Task: estimate the DFT (PBEsol) result for a (110) film of Y5Te (about 13 Å thick).
Answer: a-axis lattice constant 5.345 Å, lattice parameter b 12.34 Å, mean nearest-neighbour distance 3.231 Å and height difference Δz between the highest and lowest atoms 11.24 Å

Task: estimate the hybrid DFT (HSE06) result for Pb substituting for Al in Ta5AlSi2 (space group Fmmm) (1 in 4).
Answer: electronic density of states near the Fermi level (within about 0.4 eV) 0.231 states/eV per atom

Task: estimate the vdW-DF-cx result for Zr6Al2InN3 (space group Cmcm) (remark: doubtful: it includes the strain energy of another functional's geometry).
Answer: Zr2InN–Zr2AlN mixing energy (P63/mmc endmembers as reference) 5.356 meV/atom

Task: estimate the HSE03 result for the tetragonal Sc5Sb4S(100) surface (space group I4/mmm, #139) (8.1 Å film) (remark: doubtful: it includes the strain energy of another functional's geometry).
Answer: surface energy σ 1.02 J m⁻²

Task: estimate the DFT (r2SCAN) result for the (110) surface of KAlTi2O6 (space group C2/c) (13.5 Å film).
Answer: IP 6.32 eV

Task: estimate the MACE-MPA-0 (machine-learned potential) result for tetragonal Ti2Ni2CuAl5 (space group P4/mbm, #127).
Answer: cell volume per atom 14.3 Å^3/atom

Q: What does DFT (r2SCAN) give for orthorhombic ScHfPt (space group Pnma, #62)?
A: The electronic density of states near the Fermi level (within about 0.4 eV) is 0.630 states/eV per atom.

Q: What does DFT (PBEsol) give for Nb substituting for Ti in TiMoAuAl (space group Pmmm) (1 in 8)?
A: The substitution energy is 0.54 eV.

Q: What does DFT (r2SCAN) give for neutral interstitial O (O_i) in tetragonal CsRu2As2 (space group I4/mmm, #139) (25-atom cell)?
A: The electronic density of states near the Fermi level (within about 0.4 eV) is 0.630 states/eV per atom.

Task: estimate the MEAM (force field) result for the rhombohedral Co7Pt6(10-11) surface (space group R-3m, #166) (8.1 Å film).
Answer: surface energy σ 1.04 J m⁻²

Q: What does vdW-DF3-opt2 give for the rhombohedral GaAl4AsSb4(11-20) surface (space group R3m, #160) (4.3 Å film)?
A: The theoretical minimum direct energy gap is 1.634 eV.

Task: estimate the DFT (r2SCAN) result for a neutral Si-on-Ga antisite in Ga2Si2O7 (space group C2/m) (33-atom cell).
Answer: average outward displacement of the defect's nearest neighbors -0.245 Å and largest host-atom relaxation distance 0.661 Å

Task: estimate the hybrid DFT (HSE06) result for the orthorhombic VAlF5(001) surface (space group Immm, #71) (11.3 Å film).
Answer: net magnetic moment μ 0.43 μB per atom

Task: estimate the GAM result for Ag substituting for Si in B20 CoSi (space group P213) (1 in 16) (remark: doubtful: the moment doesn't fit the electron count, so bands are partly filled on this k-mesh).
Answer: total spin magnetic moment of the cell 2.262 Bohr magnetons and maximum spin magnetic moment on a single atom 0.306 Bohr magnetons

Q: What does optPBE-vdW give for LaPdZnGe2 (space group I-4m2)?
A: The electronic density of states near the Fermi level (within about 0.4 eV) is 0.271 states/eV per atom.

Q: What does DFT (PBEsol) give for a Pd atom occupying a Ge lattice site (Pd_Ge) in rhombohedral GeSb2Te4 (space group R3m, #160) (1 in 7)?
A: The theoretical ε(lowest unoccupied) − ε(highest occupied) is 0.000 eV.

Task: estimate the DFT-LDA result for a (111)-cut slab of MoO2 (about 8 Å thick, with Se for the outermost O).
Answer: electronic density of states near the Fermi level (within about 0.2 eV) 0.603 states/eV per atom, spin polarization near the Fermi level -7.80 % and maximum spin magnetic moment on a single atom 1.383 Bohr magnetons

Task: estimate the sX-LDA result for a neutral Al-on-Ga antisite defect (Al_Ga) (site 1 of 3) in monoclinic Sc2Ga3Al3N8 (space group Pm, #6) (32-atom cell).
Answer: theoretical max. energy gap near E_F 3.798 eV and theoretical ε(lowest unoccupied) − ε(highest occupied) 3.798 eV

Q: What does DFT (r2SCAN) give for the (100) surface of WTi3Mo2C6 (space group C2/m) (9.2 Å film)?
A: The electronic density of states near the Fermi level (within about 0.2 eV) is 0.385 states/eV per atom.

Q: What does hybrid DFT (HSE06) give for the tetragonal CoNi2Al2(001) surface (space group I4/mmm, #139) (14.4 Å film)?
A: The theoretical bandgap energy is 0.00 eV.

Q: What does HSE06+D3 give for a two-dimensional structure of rhombohedral ordered Hf0.75Zr0.25S2 (space group R-3m, #166) (1 layer)?
A: The theoretical minimum direct energy gap is 2.046 eV.

Task: estimate the DFT (PBEsol) result for Au8ZnAl2 (space group P-1).
Answer: a-axis lattice constant 4.831 Å, lattice parameter b 5.797 Å, lattice constant c 7.374 Å, ρ_calc 15.31 g/cm3, mean nearest-neighbour distance 2.622 Å and closest atom–atom distance 2.553 Å

Task: estimate the r2SCAN+D3(BJ) result for a Sb atom occupying a Te lattice site (Sb_Te) (5-fold site) in β-TeI (1 in 12).
Answer: total spin magnetic moment of the cell 1 Bohr magnetons and maximum spin magnetic moment on a single atom 0.348 Bohr magnetons

Task: estimate the DFT (r2SCAN) result for the orthorhombic ordered InP0.5As0.5(110) surface (space group Pca21, #29) (10.3 Å film).
Answer: surface energy σ 0.72 J m⁻²

Q: What does HISS+SOC give for neutral interstitial B (B_i) in trigonal Zr3NiAuCuAl3 (space group P3, #143) (27-atom cell)?
A: The electronic density of states near the Fermi level (within about 0.4 eV) is 0.332 states/eV per atom.

Task: estimate the DFT (PBEsol) result for tetragonal BeAg2SiTe4 (space group I-4, #82).
Answer: onset energy of strong light absorption (abs. coeff. 10/μm) 1.588 eV, R(589 nm) 32.46 %, refractive index at a wavelength of 589 nm 3.258, extinction coefficient κ (λ = 589 nm) 1.080, refractive index at a wavelength of 193 nm 1.492 and extinction coefficient κ (λ = 193 nm) 2.081

Q: What does optB86b-vdW give for IrO2 (space group Pa-3)?
A: The electronic density of states near the Fermi level (within about 0.4 eV) is 0.631 states/eV per atom.

Task: estimate the LAK result for a neutral Y interstitial in Y3RhAl3Sn2 (space group P31m) (27-atom cell) (remark: doubtful: a label or description may not fit the structure that was computed).
Answer: electronic density of states near the Fermi level (within about 0.4 eV) 0.440 states/eV per atom

Task: estimate the hybrid DFT (HSE06) result for the rhombohedral CoPt2Ni(11-20) surface (space group R-3m, #166) (4.0 Å film).
Answer: theoretical bandgap energy 0.00 eV

Q: What does DFT (PBEsol) give for a Nb atom occupying a Hf lattice site (Nb_Hf) in orthorhombic SrCaHf2O6 (space group Imm2, #44) (1 in 6)?
A: The total spin magnetic moment of the cell is 0.969 Bohr magnetons and the maximum spin magnetic moment on a single atom is 0.423 Bohr magnetons.

Task: estimate the r2SCAN+SOC result for a Si atom occupying a Pd lattice site (Si_Pd) in trigonal TiPdGe (space group P31m, #157) (1 in 9).
Answer: electronic density of states near the Fermi level (within about 0.4 eV) 0.637 states/eV per atom

Q: What does PBEsol+DMFT give for CaFeGe2O6 (space group C2/c)?
A: The theoretical bandgap energy is 1.31 eV.